DFT results

1. W in place of one Co atom 4.1 Å below the Al/Co-terminated CoAl(110) surface: rev-vdW-DF2 (remark: this method missed its lab check on pure metals) substitution energy ΔE_sub (W source: solid W, Co sink: bulk ferromagnetic Co) 3.04 eV
2. Zn in place of one Si atom 5.1 Å below the Si-terminated PtSi(011) surface, axes b < a < c: rev-vdW-DF2 (remark: this method missed its lab check on pure metals) substitutional energy of Zn at the Si site (μ_Zn and μ_Si from the pure solids) -0.08 eV
3. Ga in place of one Co atom 3.8 Å below the Si-terminated CoSi2(111) surface: BEEF-vdW on rescaled rev-vdW-DF2 geometries (remark: the same calculation in rev-vdW-DF2 missed its lab check on pure metals; the thin clean slab is slightly more stable with its upper planes slid) reaction energy for substituting Ga for Co, consuming GaH₃(g) and releasing 3/2 H₂(g) and ferromagnetic Co(s) 0.99 eV
4. Ir-doped Mo(110) (one substitutional dopant, site 4.4 Å below the surface): rev-vdW-DF2 (remark: this method missed its lab check on pure metals) substitutional energy of Ir at the Mo site (μ_Ir and μ_Mo from the pure solids) 0.32 eV